DFT results

[r2SCAN meta-GGA] ordered HgIn0.5Ga1.5Se4 (#5): hole effective mass mh* harmonically averaged over directions = 0.293 mₑ, E_mix (ref. HgIn2Se4 and HgGa2Se4, both I-4) = 4.150 meV per atom
[r2SCAN+rVV10] MgZn2Si3N6 (#8) (remark: doubtful): hole effective mass mh* harmonically averaged over directions = 0.765 mₑ
[vdW-DF] Cd6Te4SSe (#8): hole effective mass mh* harmonically averaged over directions = 0.134 mₑ, E_mix (ref. Cd6S5Se and Cd6Te5Se, both Cm) = 10.87 meV per atom
[DFT-LDA] MgCdCaO3 (C2/m) (remark: doubtful): hole effective mass mh* harmonically averaged over directions = 2.549 mₑ
[PBE+D3(BJ)] ordered Mg0.5Cd0.5Ga2O4 (#216) (remark: doubtful): hole effective mass mh* harmonically averaged over directions = 0.950 mₑ
[DFT (PBE)] ordered Hf0.75Zr0.25S0.25Se1.75 (#8) (remark: doubtful: the gap is so narrow that the bands may be inverted): hole effective mass mh* harmonically averaged over directions = 0.286 mₑ
[PBE+D3] ordered BiSbSe1.5Te0.5S (#6) (remark: doubtful: the gap is so narrow that the bands may be inverted): hole effective mass mh* harmonically averaged over directions = 0.296 mₑ
[DFT (PBEsol)] GaAl4As5 (I-4): hole effective mass mh* harmonically averaged over directions = 0.205 mₑ
[DFT (PBEsol)] LaY5Nb2O14 (#12): hole effective mass mh* harmonically averaged over directions = 1.959 mₑ
[PBE+D3] Sn5SiC6 (#157): hole effective mass mh* harmonically averaged over directions = 0.361 mₑ
[DFT (PBE)] AlInO3 (R3c) (remark: doubtful): hole effective mass mh* harmonically averaged over directions = 2.648 mₑ
[DFT (PBEsol)] Be6Te5Se (#8): hole effective mass mh* harmonically averaged over directions = 0.278 mₑ
[DFT-LDA] Cr3AlO4Cl4 (#38): hole effective mass mh* harmonically averaged over directions = 0.875 mₑ, largest atomic spin magnetic moment = 3.054 Bohr magnetons
[r2SCAN+D3(BJ)] Sn3SSe5 (#8) (remark: doubtful): hole effective mass mh* harmonically averaged over directions = 0.483 mₑ
[DFT (PBEsol)] Sr2HfSnO6 (#87) (remark: doubtful): hole effective mass mh* harmonically averaged over directions = 2.132 mₑ
[PBE+D3(BJ)] MoWS4 (Cm), sheet, 2 layers: hole effective mass mh* harmonically averaged over directions = 0.935 mₑ
[DFT (PBEsol)] YGaAl2O6 (#146) (remark: doubtful): hole effective mass mh* harmonically averaged over directions = 2.140 mₑ
[r2SCAN meta-GGA] MoSSe (P63mc): hole effective mass mh* harmonically averaged over directions = 0.762 mₑ
[DFT-LDA] In2Ga2ScAlN6 (#1): hole effective mass mh* harmonically averaged over directions = 2.075 mₑ, E_mix (ref. InGaAlN3 and InGaScN3, both P21) = 12.63 meV per atom
[PBEsol+D3(BJ)] berndtite (SnS2) (#164), two-dimensional crystal, 5-layer slab: hole effective mass mh* harmonically averaged over directions = 1.885 mₑ
[GLLB-SC] α-MoO3 (Pnma): hole effective mass mh* harmonically averaged over directions = 1.703 mₑ
[DFT (PBEsol)] SnGeSeS3 (P1) (remark: doubtful): hole effective mass mh* harmonically averaged over directions = 0.507 mₑ
[GLLB-SC] ordered CdSe0.5S0.25Te0.25 (#25): hole effective mass mh* harmonically averaged over directions = 0.259 mₑ
[DFT-LDA] Sn3Ge5S3Se5 (Pm): hole effective mass mh* harmonically averaged over directions = 0.362 mₑ
[PBE+D3(BJ)] Zn5S2Se2Te (I-4m2) (remark: doubtful): hole effective mass mh* harmonically averaged over directions = 0.273 mₑ
[GLLB-SC] ordered W0.5Mo0.5Te2 (#8): hole effective mass mh* harmonically averaged over directions = 1.501 mₑ
[r2SCAN+D3(BJ)] ordered In0.5Al0.25Ga0.25Se0.5Te0.5 (#6), two-dimensional crystal, 2-layer slab: hole effective mass mh* harmonically averaged over directions = 1.696 mₑ
[PBE+D3(BJ)] Cs2PbCl6 (I4/mmm) (remark: doubtful): hole effective mass mh* harmonically averaged over directions = 1.729 mₑ
[DFT-LDA] 2H-WTe2 (#194), two-dimensional crystal, 1 monolayer: hole effective mass mh* harmonically averaged over directions = 0.426 mₑ
[DFT (PBEsol)] LaIn2ScO6 (#146) (remark: doubtful): hole effective mass mh* harmonically averaged over directions = 2.422 mₑ
[rev-vdW-DF2] ordered SnS0.25Se0.5Te0.25 (#6), two-dimensional crystal, 1 monolayer: hole effective mass mh* harmonically averaged over directions = 0.171 mₑ
[DFT-LDA] 2H-WSSe (P63mc), sheet, 3 layers: hole effective mass mh* harmonically averaged over directions = 1.045 mₑ